Calculated properties

Within HSE06@PBE, the (100) surface of beta-GaAlO3 (C2/m) (11.9 Å film) is found to have an electron affinity of 3.68 eV. Within HSE06@PBE, a sheet of 2H-WTe2 (P63/mmc) (3 layers) is found to have an electron affinity of 3.42 eV. The (100) surface of t-hafnium dioxide (3.5 Å film) was studied in DFT (LDA), where its electron affinity equals 2.55 eV. In the lab, HfO2 (phase not stated) shows an electron affinity of 2.7 eV. Within HSE06@PBE, the (11-20) surface of Mg2PCl (P3m1) (4.0 Å film) is found to have an electron affinity of 3.04 eV. The (100) surface of titania(B) (5.8 Å film) was studied in DFT-PBEsol (remark: doubtful: a label or description may not fit the structure that was computed), where its electron affinity equals 4.25 eV. When TiO2 (phase not stated) is measured, the electron affinity is 3.9 eV. Within HSE06@PBE, the (11-20) surface of ordered Mg0.5Zn0.5O (R3m) (4.9 Å film) is found to have an electron affinity of 3.16 eV. Within hybrid DFT (HSE06), the (100) surface of ZrO2 (P42/nmc) (9.0 Å film) is found to have an electron affinity of 1.55 eV. Experiment gives ZrO2 (phase not stated) an electron affinity of 2.4 eV. Within DFT-PBE, the (001) surface of ordered Ge0.5Si0.5O2 (P21) (14.3 Å film) is found to have an electron affinity of 5.46 eV. Within PBE0@PBE, the (111) surface of silicon (15.7 Å film, hydrogen-capped) is found to have an electron affinity of 3.25 eV. A sheet of ordered SnTe0.375S0.125Se0.5 was studied in DFT-PBE, where its electron affinity equals 3.35 eV. The (0001) surface of A-type lutetium(III) oxide (P-3m1) (5.8 Å film) was studied in DFT-PBE, where its electron affinity equals 3.01 eV. Experiment gives Lu2O3 (Ia-3) an electron affinity of 2 eV. Within DFT-PBEsol, the (010) surface of barium selenite (P21/m) (11.3 Å film) is found to have an electron affinity of 2.69 eV. A sheet of SnGeBi3SbSe8 was studied in DFT (r2SCAN) (remark: doubtful), where its electron affinity equals 5.56 eV. A sheet of 1T-SnSSe (1 layer) was studied in DFT (r2SCAN) (remark: doubtful), where its electron affinity equals 5.08 eV. Within DFT (LDA), the (110) surface of B1 lead sulphide (8.5 Å film) is found to have an electron affinity of 3.65 eV. When PbS (Fm-3m) is measured, the electron affinity is 4.6 eV (300 K). Within DFT-PBE, the (001) surface of barium phosphide (Ba5P4) (Pnma) (8.4 Å film) is found to have an electron affinity of 1.35 eV. The (11-20) surface of ordered PbS0.5Se0.5 (P3m1) (7.6 Å film) was studied in HSE06@PBE, where its electron affinity equals 2.90 eV. Within AM05, the (001) surface of copper tantalum sulfide (CuTaS3) (Pnma) (11.7 Å film) is found to have an electron affinity of 5.09 eV. A (001) film of strontium hydride (about 14 Å thick, with Cl for the outermost H) was studied in r2SCAN+D4, where its electron affinity equals 2.12 eV. Within PBE+D3(BJ), a sheet of Sn2GeSe6 (C2/m) (2 layers) is found to have an electron affinity of 5.49 eV. A sheet of ordered HfS0.5Se1.5 (C2/m) (1 layer) was studied in HSE06@PBE, where its electron affinity equals 4.69 eV. The (001) surface of ZnSn2O5 (Cmcm) (15.6 Å film) was studied in PBE+D3, where its electron affinity equals 5.86 eV. A sheet of ordered GeS0.25Se0.25Te0.5 (Pm) (1 layer) was studied in DFT (LDA) (remark: doubtful), where its electron affinity equals 4.04 eV. Within MS2, the (010) surface of tantalum vanadium oxide (TaVO5) (P21/m) (9.3 Å film) is found to have an electron affinity of 5.12 eV. S_W^0 in a sheet of tungsten disulphide (36-atom cell) was studied in DFT-PBEsol, where its electron affinity equals 4.84 eV. The (11-20) surface of lanthanum yttrium oxide (P3m1) (7.6 Å film) was studied in DFT (LDA), where its electron affinity equals 1.53 eV. The (100) surface of Cd2ZnS3 (C2) (6.0 Å film) was studied in DFT-PBEsol, where its electron affinity equals 4.03 eV. Within DFT-PBEsol, the (11-20) surface of ordered Hg0.5Zn0.5Se (R3m) (6.2 Å film) is found to have an electron affinity of 4.35 eV. Within DFT-PBE, the (010) surface of indium gallium sulfide (InGaS3) (Cm) (7.6 Å film) is found to have an electron affinity of 4.59 eV. Within DFT-PBEsol, the (11-20) surface of rubidium palladium carbide (Rb2PdC2) (P-3m1) (5.3 Å film) is found to have an electron affinity of 0.61 eV. The (010) surface of ordered In0.5Al0.5N (Cm) (8.3 Å film) was studied in SCAN, where its electron affinity equals 4.14 eV. Within DFT-PBEsol, the (100) surface of RbO (Immm) (8.3 Å film) is found to have an electron affinity of 0.93 eV.